Calculated properties

Formula, Symmetry, System, Functional, Remark, Result, experiment
an O vacancy in amorphous Ga-Zn oxide (Ga:Zn = 1:2), -, mean over sites, HSE06, a learned potential made the glass; not checked against measurements, lowest vacancy hopping barrier for a single hop in the +2 charge state 0.76 eV, -
Mo (molybdenum), Im-3m, "Nb diffusing by the vacancy mechanism, Mo-site substitutional–vacancy pair, vacancy also on the Mo site", r²SCAN, not checked against measurements, "barrier to long-range 3D migration 1.36 eV; peak energy of the highest impurity–vacancy exchange step, measured from the most strongly bound impurity–vacancy pair 1.15 eV; vacancy–solute binding energy, positive for attraction -0.02 eV", -
amorphous In-Ga oxide (In:Ga = 2:1), -, "In atom (neighbours O at 2.02, 2.03, 2.11, 2.36 and 2.51 Å; nearest metal Ga at 3.18 Å; 2.6 Å from the defect) at an O vacancy (charge +1; the missing O was bonded to 1 In and 2 Ga; nearest metals Ga at 2.1 Å, Ga at 2.5 Å, In at 2.6 Å, In at 3.3 Å and Ga at 3.3 Å)", r²SCAN, not checked against measurements; a learned potential made the glass; it may ionize in a larger cell; this method's Ga and In couplings were 30 to 70% too small in two measured radicals; the isotropic part lacks core polarization; this form is never the stable one in HSE06, isotropic hyperfine interaction with the indium-115 nucleus 194 MHz; ¹¹⁵In hyperfine coupling tensor principal component (smallest in magnitude) 192 MHz; intermediate-magnitude principal value of the ¹¹⁵In hyperfine tensor 192 MHz; ¹¹⁵In hyperfine coupling tensor principal component (largest in magnitude) 198 MHz, -
the gas-phase dissociative electron attachment e⁻ + Nb(NtBu)F3 → NbF3⁻ + NtBu, -, -, PBE0-D3(BJ)//ωB97X-D3(BJ), not checked against measurements; a ground state's spin is unsure, thermochemical reaction threshold ΔE(0 K) 4.61 eV, -
amorphous oxide of In and Zn in the atomic ratio 2:1, -, "H atom (neighbours Zn at 1.85 Å (which has 4 O), Zn at 1.89 Å (5 O); nearest O at 2.27 and 2.36 Å) with the most spin in its sphere at interstitial H (charge 0; as H on metal; nearest metals Zn at 1.8 Å, Zn at 1.9 Å, Zn at 2.4 Å, In at 2.6 Å and In at 2.9 Å)", HSE06 on r²SCAN geometries, a learned potential made the glass; the structure isn't a minimum in HSE06; this form is never the stable one in HSE06, Ns↑ − Ns↓ in the atom's PAW sphere 0.239 electrons, -
"HfCl4 adsorbed on Si(111), with one OH on each top Si atom", -, "coverage 0.87 per nm², intact", RPA@PBEsol//r²SCAN+rVV10, not checked against measurements; an idealized termination, "electronic adsorption energy ΔE_ads, exothermic negative -0.84 eV", -
bare ruthenium(0001), -, "reaction Hf(NMe2)4 → Hf(NMe2)3* + NMe2* (Hf(NMe2)4 = tetrakis(dimethylamido)hafnium) at a full inhibitor layer of methoxytrimethylsilane (bound by SiMe3(OMe) → SiC4H11O* + ½ H2; 2.5 per nm²), less one molecule per cell,, lateral cell area 1.57 nm², under 10 Pa of gas", transition-state theory on r²SCAN+rVV10, "not checked against measurements; from a constrained structure, not a true saddle; with estimated vibrations", base-10 logarithm of the Arrhenius A factor for reaction from the adsorbed precursor state in s⁻¹ at 250 °C 13.1; base-10 logarithm of the unimolecular rate constant from the adsorbed state in s⁻¹ at 250 °C 9.4, -
OSG (SiCOH) with one methyl group per three Si atoms (modeled as Si₃₀C₁₀O₅₅H₃₀), -, "one H2 molecule, lowest-energy interstitial site of one cell, centre 3.01 Å from the nearest pristine host atom, shortest contact with the host H···O 2.67 Å", PBE0-D3(BJ) on r²SCAN+rVV10 geometries, not checked against measurements; the glass is a bond-switching model, "solution energy E_sol (gas-phase reference, negative = bound) -0.13 eV", -
the gas-phase ion-pair formation e⁻ + Se2 → Se⁺ + Se⁻ + e⁻, -, parent molecule: diselenium, PBE0-D3(BJ)//ωB97X-D3(BJ), not checked against measurements, thermochemical reaction threshold ΔE(0 K) 11.24 eV, -
V₂B₃, Cmcm, -, optB88-vdW//rev-vdW-DF2, not checked against measurements, ΔHf -0.77 eV per atom, "formation enthalpy -345.18 kJ/mol, or -0.71551 eV/atom (298 K)"
ionic dissociation of C₅H₁₁NO₂S in liquid H2O yielding C₅H₁₀NO₂S⁻ + H⁺, -, "ligand, in any protonation state: L-methioninate", PBE0-D3(BJ)/SMD//B3LYP-D4 with no outer waters and a literature proton hydration energy, the same calculation in ωB97M-V/SMD missed its lab check; the method's mean absolute error on like measurements is 3.8 log units, acidity constant pK_a at 25 °C 12.5, -
"aqueous conversion of [Fe(C2H3N3)(H2O)5]³⁺ (octahedral, sextet, ligand bound by 1 ring N, protonated at ring N) to [Fe(C2H4N3)(OH)(H2O)4]³⁺ (octahedral, sextet, ligand bound by 1 ring N, protonated at ring N ×2)", -, "balanced by liquid water; ligand, in any protonation state: 1,2,4-triazole", PBE0-D3(BJ)/SMD//B3LYP-D4 with no outer waters, not checked against measurements, ΔG°(25 °C) 10.8 kJ mol⁻¹, -
β-silicon nitride, -, "C at the N position paired with a N vacancy defect, charge +1, spin 1/2, on the N site with 3 Si at a mean 1.74 Å and the N site with 3 Si at a mean 1.74 Å, about C1 symmetry, nucleus: N with 3 Si at 1.73 to 1.75 Å, 3.09 Å from the atom with the most spin", HSE06, this charge is never the stable one, p-projected spin magnetization within the atom's PAW sphere 0.016 electrons, -
electron-induced dipolar dissociation (DD) of an isolated CrCl molecule into Cr⁺ and Cl⁻, -, -, B2GP-PLYP-D3(BJ)//ωB97X-D3(BJ), not checked against measurements, thermochemical reaction threshold ΔE(0 K) 7.10 eV, -
"Al-doped monoclinic ZrO₂ (P21/c) with 6.25% of cation sites doped, charge-compensating O vacancies on 1.56% of O sites and uncompensated O vacancies on a further 1.56%", -, "relaxed lattice parameters and positions (zero stress), one Zr₃₀Al₂O₆₂ SQS, no configurational averaging", r²SCAN+rVV10, not checked against measurements, "mean static dielectric constant at fixed strain 19.0; mean electronic dielectric constant 4.96; lowest principal low-frequency permittivity at constant strain, electronic plus ionic 15.8; middle eigenvalue of the static dielectric tensor at fixed strain 19.6; largest principal static εr at constant strain 21.5", -
"Si₀.₇₅Ge₀.₂₅ (001) 2x1, clean, fully strained to Si, in-plane strain −1.0%", -, "reaction B (adatom) + Si (top layer) → B (top layer) + Si (adatom) (an adatom's exchange into the top layer), surface supercell of 2.36 nm²", r²SCAN+rVV10, not checked against measurements; one random arrangement of the alloy, activation energy 1.05 eV; activation energy of the reverse reaction 1.34 eV, -
reaction Al(Me-amd)(CH3)2* → Al(Me-amd)(CH3)* + CH3* on Rh(111), -, "Me-amd: N,N'-dimethylacetamidinate", rev-vdW-DF2, this method missed its lab check, Ea from the adsorbed reactant 0.25 eV; saddle-point energy with respect to the gaseous reactant -2.24 eV, -
α-cristobalite SiO2(101) with 4.9 Si-H per nm², -, "etch step (*O)3SiH + HCl(g) → (*O)2SiHCl + *OH (HCl breaking the Si-O back bond), in-plane cell area of 1.63 nm²", transition-state theory on r²SCAN+rVV10, this method missed its lab check on barriers, "base-10 logarithm of the reaction rate in s⁻¹ per unoccupied site, starting from the gaseous reactant at 1 Torr and 25 °C -17.1; base-10 logarithm of the reaction rate in s⁻¹ per unoccupied site, starting from the gaseous reactant at 1 Torr and 250 °C -8.8; base-10 logarithm of the reaction rate in s⁻¹ per unoccupied site, starting from the gaseous reactant at 1 Torr and 600 °C -4.3; decadic logarithm of the barrier-crossing rate constant in s⁻¹ from the adsorbed state at 25 °C -11.8; decadic logarithm of the barrier-crossing rate constant in s⁻¹ from the adsorbed state at 250 °C -1.9; decadic logarithm of the barrier-crossing rate constant in s⁻¹ from the adsorbed state at 600 °C 3.3", -
the gas-phase ligand exchange CrO2Cl2 + Si2H6 → CrH(O)2Cl + SiH3SiH2Cl, -, -, transition-state theory with Eckart tunneling on PBE0-D3(BJ)//ωB97X-D3(BJ), not checked against measurements, log10 k_HPL at 100 °C (k in cm³/molecule/s) -27.1; log10 k_HPL at 200 °C (k in cm³/molecule/s) -24.4; log10 k_HPL at 300 °C (k in cm³/molecule/s) -22.6; log10 k_HPL at 400 °C (k in cm³/molecule/s) -21.3, -
the reaction cyclo[C(CCH2)CCHCHCH]* → cyclo[C(CCH)CCHCHCH]* + H* on Ni/Si-terminated NiSi(111), -, -, harmonic transition-state theory on r²SCAN+rVV10//rev-vdW-DF2, the same calculation in rev-vdW-DF2 missed its lab check on barriers, lg(k_fwd/s⁻¹) at 200 °C 2.2; lg(k_fwd/s⁻¹) at 300 °C 4.2; lg(k_fwd/s⁻¹) at 400 °C 5.7; log10 of the backward rate constant in site⁻¹ s⁻¹ at 300 °C and unit coverages -0.2, -
CuAu-I ordered InGaAs₂, P-4m2, "In vacancy defect paired with H at an interstitial site, In and Ga in alternate (001) planes (the real alloy is mostly random), charge -2, atom: As with 1 H at 1.51 Å, 2 Ga at 2.49 Å and 1 In at 2.64 Å, 1.5 Å from the defect", HSE06 ΔSCF on r²SCAN geometries, such values missed their lab check; one k-point can split like atoms by about 0.3 eV, As 3d core-electron binding energy shift (ΔCEBE) relative to the pristine lattice 0.00 eV, -
HfO2, Pca21, "In migration by the interstitial mechanism, path: the lowest for long-range travel along one line, charge +1", r²SCAN, a rival form or path lies close; it may have changed its form; not checked against measurements, hopping barrier for (001) biaxial strain of +2% 1.264 eV, -
H₂F₃⁻-mediated Si–Ge bond scission in the SiGe model cluster SiH₂(GeH₃)-GeH₃ in water, -, "3 additional explicit H₂O, etchant at 1 mol L⁻¹, associative reaction path", ωB97M-V/C-PCM//B3LYP-D4, this method missed its lab check; the change with temperature is unreliable; ωB97M-V's barriers for Ge and SiGe are far above those from measured etch rates, log10 of the reaction rate per bond in 1/s from the Eyring equation at 80 °C with 1 M etchant -2.4, -
gaseous FeCpH, -, name: (cyclopentadienyl)hydridoiron, ωB97M-V//ωB97X-D3(BJ), -, ΔE for cation relaxation from the neutral equilibrium structure to a rearranged structure -0.84 eV; energy of the relaxed anion relative to the anion at the neutral geometry -0.01 eV, -
niobium-doped 2H-MoTe₂ (P63/mmc) at a doping concentration of 1.6×10²¹ cm⁻³ (12.5% of Mo sites), -, "layered bulk, periodic dopants (q = 0), undoped r2SCAN+rVV10 cell, w/o SOC", HSE06 on r²SCAN+rVV10 geometries, not checked against measurements, "valence-band shift ΔEv relative to the undoped crystal, aligned at the host cores 0.171 eV; VBM spectral weight 94 %; Nb character of the VBM 8.1 %; VBM exchange splitting ΔEex (minority − majority) 0.055 eV; shift of the conduction band minimum on doping, referenced to the host atomic cores 0.081 eV; spectral weight retained by the conduction band edge 95 %", -
amorphous InGaZnO4 of low density (4.75 g/cm³), -, "O atom (bonded to 2 In and 1 Zn; 3.42 Å from the defect) at an O vacancy holding one H (charge +1; as H on metal; the missing O was bonded to 2 In and 1 Ga; nearest metals Ga at 1.7 Å, In at 2.1 Å, Zn at 3.3 Å, In at 3.4 Å and In at 3.6 Å)", r²SCAN, "not checked against measurements; a learned potential made the glass; includes a lasting rearrangement of the glass; without the cell's charged background, about 0.2 eV higher per unit of positive charge; with the core hole its sign may differ", "initial-state contribution to the O 1s binding energy shift from the average over O atoms in the defect-free film -0.01 eV; ΔEB(O 1s, initial state) with respect to the same site in the defect-free cell 0.37 eV", -
Ge in place of one Ta atom 4.0 Å below the Al-terminated Al3Ta(110) surface, -, Ge relaxes off the site, RPBE on rescaled rev-vdW-DF2 geometries, the same calculation in rev-vdW-DF2 missed its lab check on pure metals, "substitution energy E_sub (Ge on the Ta site, elemental solid reference states) 2.25 eV", -
clean Cu₂O(111) with adsorbed CO, -, molecularly adsorbed at 0.81 per nm², r²SCAN+rVV10, "distant slab atoms move, so it may depend on the cell's size; the surface is metastable, as it has a lower form", surface preparation energy (distortion to the adsorption geometry) 0.29 eV; E_def(adsorbate) 0.00 eV; adsorbate-surface interaction energy E_int at the adsorbed geometry -1.88 eV; adsorption energy contribution from nonlocal vdW correlation -0.11 eV; adsorption-induced change in zero-point energy 0.07 eV; highest adsorbate harmonic frequency 2144 1/cm, -
the gas-phase reaction [Lu(OtBu)3]2 → 2 Lu(OtBu)3, -, -, a collision-limit estimate on ωB97M(2)//PBE0-D3(BJ), not checked against measurements, upper-limit estimate of log10(k∞ / s⁻¹) at T = 200 °C -13.2; upper-limit estimate of log10(k∞ / s⁻¹) at T = 300 °C -6.7; upper-limit estimate of log10(k∞ / s⁻¹) at T = 400 °C -2.2, -
AlH2(CH3CH(CH3)O) adsorbed on Al-terminated Al3Ti(110), -, -, RPBE//rev-vdW-DF2, the same calculation in rev-vdW-DF2 missed its lab check on binding energies, harmonic Gibbs free energy of adsorption at 10 Pa and 200 °C -0.15 eV; harmonic Gibbs free energy of adsorption at 10 Pa and 300 °C 0.14 eV; harmonic Gibbs free energy of adsorption at 10 Pa and 400 °C 0.42 eV, -
CH₃ adsorbed on Ru/Si-terminated CsCl-type RuSi(110), -, -, RPBE//rev-vdW-DF2, the same calculation in rev-vdW-DF2 missed its lab check, adsorbate binding energy (negative = attractive) -1.34 eV; formation energy w.r.t. CH₄(g) + H₂(g) 1.03 eV, -
interstitial H in the subsurface of Si-terminated tetragonal WSi₂(112), -, "1.2 H atoms/nm², lowest-energy site within 2.15 Å below the surface", rev-vdW-DF2, -, height h of H above the top atoms of the bare surface -2.76 Å; r(H–nearest Si) 1.76 Å; r(H–nearest W) 1.79 Å; Bader charge of the hydrogen atom -0.52 e, -